Simulation summary

[DFT (PBEsol)] ordered Ge0.5Sn0.5O2 [No. 13]: modulus of rigidity (Hill average) = 100.4 GPa, polycrystalline Young's modulus (Hill) = 259.6 GPa, Voigt-Reuss-Hill Poisson ratio ν_VRH = 0.293, longitudinal wave velocity of the polycrystalline aggregate = 7.149 km s⁻¹, transverse elastic wave velocity in the polycrystal = 3.870 km s⁻¹
[hybrid DFT (HSE06)] Y2Fe2Ga intermetallic [No. 71] (remark: doubtful; without LO-TO splitting): maximum zone-center phonon frequency (no LO-TO splitting) = 246 1/cm
[SCAN+rVV10] magnesium vanadium oxide MgVO3 [No. 63]: effective mass of electrons = 2.20 m₀
[DFT (PBEsol)] magnesium silver aluminum telluride Mg2AgAlTe4 [No. 121]: C13 = 36.15 GPa, C33 = 52.98 GPa, C44 = 17.98 GPa, Voigt-Reuss-Hill Poisson ratio ν_VRH = 0.353, longitudinal wave velocity of the polycrystalline aggregate = 3.635 km s⁻¹, transverse elastic wave velocity in the polycrystal = 1.732 km s⁻¹
[DFT (r2SCAN)] strontium ruthenium phosphide SrRu2P2 [No. 69]: D(E) averaged from about 0.4 eV below to about 0.4 eV above E_F = 0.328 states/eV per atom, maximum zone-centre phonon frequency ω_max of the modelled cell = 407.9 1/cm
[DFT (PBEsol)] barium magnesium oxide BaMg2O3 [No. 71] (remark: without LO-TO splitting): maximum zone-center phonon frequency (no LO-TO splitting) = 515 1/cm
[rVV10] PtTa2S3Se3 [No. 156]: C33 = 44.24 GPa, C44 = 12.93 GPa, Voigt-Reuss-Hill Poisson ratio ν_VRH = 0.262
[DFT-LDA] Cd3HgS2Te2 [No. 156]: atomic volume = 28.9 Å^3/atom